PET-OMAD-S+D3(BJ) (machine-learned potential) gives In2AsSb in Pmc21 a formation enthalpy of -0.05 eV per atom.

DFT-LDA predicts that NiSnSb in Pmn21 (remark: doubtful: it includes the strain energy of another functional's geometry) has a formation enthalpy of -0.22 eV per atom.

HISS predicts that a (100) film of AgBS2 (about 13 Å thick (on the ordered crystal's own axes)) has a theoretical direct gap Eg,dir of 2.792 eV.

BEEF-vdW gives Mg2CdS2Te in Cm, No. 8 a density of states within about 0.4 eV of the Fermi energy of 0.095 states/eV per atom.

HSE06 hybrid DFT predicts that Sc2N in R-3m, No. 166 has a theoretical VBM–CBM gap of 0.00 eV.

N12 gives a CaScBi2(11-20) slab in R-3m, No. 166 (t_film = 12.7 Å) a density of states within about 0.2 eV of the Fermi energy of 0.515 states/eV per atom.

PBE0 predicts that Al2PN in Cm has a theoretical largest energy gap near the Fermi level of 3.815 eV and a theoretical HOMO-LUMO energy gap ΔEHL of 3.815 eV.

r2SCAN meta-GGA gives a ScZrRuGa(110) slab in P4mm, No. 99 (t_film = 11.5 Å) a surface energy per unit area of 1.77 J/m^2.

r2SCAN meta-GGA gives Dy substituting for Lu in scheelite-type lutetium orthovanadate (1-in-4 replacement) a substitution energy of 0.04 eV.

DFT (PBEsol) predicts that Ba2InO3F in P4/nmm, No. 129 has a cell volume per atom of 17.1 Å³ per atom.

SOGGA11 gives In4Sn4BiSb3 in P3m1, No. 156 (remark: doubtful: it includes the strain energy of another functional's geometry) a formation enthalpy of -0.10 eV per atom.

MVS predicts that Mg3Y3Hg3TlIn2 in Imm2, No. 44 has a density of states within about 0.4 eV of the Fermi energy of 0.295 states/eV per atom.

DFT-LDA predicts that BaCu2InS4 in I-42m, No. 121 (remark: doubtful: it includes the strain energy of another functional's geometry) has a formation enthalpy of -0.85 eV per atom.

HSE06 hybrid DFT gives an iron monoaluminide(001) slab in Imma, No. 74 (t_film = 4.1 Å) (remark: doubtful: the cells may be in different spin or electronic states, so their differences needn't come from the stated change) a magnetic moment of 1.40 μB per atom.

r²SCAN+rVV10 predicts that an YZnRhGe2(100) slab in I-4m2, No. 119 (t_film = 8.0 Å) has a work function Φ of 3.81 eV.

HISS predicts that an iridium tetrafluoride(100) slab in Fdd2, No. 43 (t_film = 9.4 Å) (remark: doubtful: it includes the strain energy of another functional's geometry) has a surface energy per unit area of 0.88 J/m^2.

DFT (PBEsol) gives the (10-10) surface of LuPdAl in P-62m (6.2 Å film) a work function Φ of 3.26 eV.

DFT (PBEsol) gives a neutral Ir antisite on the Ga site (next to 6 Ga and 8 Ir) in HfIr6Ga5 in Immm, No. 71 (24-atom supercell, referenced to the pure elements) an E_f of 1.46 eV.

DFT (PBEsol) gives a TaFeRhZn(110) slab in F-43m, No. 216 (t_film = 4.2 Å) a density of states within about 0.2 eV of the Fermi energy of 0.912 states/eV per atom, a spin polarization around the Fermi energy of -46.74 % and a maximum local spin moment of 1.336 μB.

MGGAC gives a Ru2Si(100) slab in C2/m, No. 12 (t_film = 9.7 Å) a work function Φ of 4.14 eV.

r2SCAN meta-GGA predicts that the (110) surface of Zr2NbBi in P4/mmm (12.9 Å film) has a density of states within about 0.2 eV of the Fermi energy of 0.723 states/eV per atom.

rMS-RPBEl predicts that Ti substituting for Y in LaYRu2Si2 in P4mm, No. 99 (1-in-4 replacement) (remark: doubtful: it includes the strain energy of another functional's geometry) has a substitution energy of 0.86 eV.

SevenNet-0 (machine-learned potential) predicts that Fe3CoNi in P4mm has a bulk modulus K of 152 GPa.

PBEsol+DMFT gives Sn substituting for Mo (site 2 of 3) in W3Mo3Cr2N8 in P3m1, No. 156 (doped with 11.1% tin) a largest persistent d-electron local moment in the paramagnet of 1.117 μB and a largest equal-time local magnetic moment of any d shell of 2.164 μB.

MS1 gives NaCd2InS4 in I-42m a me* of 0.22 mₑ.

DFT-LDA predicts that a 2D sheet of Hf3TiS4Se4 in Pm, No. 6 (1 monolayer) has an ionisation energy of 5.85 eV.

DFT-LDA predicts that a neutral Ge monovacancy (site 2 of 9) in Sn7Ge9 in P3m1, No. 156 (48-atom simulation cell) (remark: doubtful) has a net spin magnetization integrated over the cell of 0.000 μB.

rMS-RPBEl gives a neutral O interstitial in HfNb2B4 in Immm, No. 71 (35-atom supercell, referenced to the pure elements) (remark: doubtful: it includes the strain energy of another functional's geometry) an E_f of 0.62 eV.

SevenNet-l3i5 (machine-learned potential) gives a NbPt3Al2(101) slab in P4/mmm, No. 123 (t_film = 5.5 Å) a surface energy per unit area of 1.39 J/m^2.

DFT-LDA gives P substituting for Se (site 1 of 2) in MgScSe2 in R3m, No. 160 (1-in-14 replacement) a density of states within about 0.4 eV of the Fermi energy of 0.512 states/eV per atom.

HSE06 hybrid DFT gives Ge substituting for Al (next to 6 Al and 6 Ta) in TiTa5Al2C4 in P3m1, No. 156 (1-in-8 replacement) a density of states within about 0.4 eV of the Fermi energy of 0.214 states/eV per atom.

HSE06 hybrid DFT gives NaCdPS4 in I-4, No. 82 a theoretical VBM–CBM gap of 4.05 eV.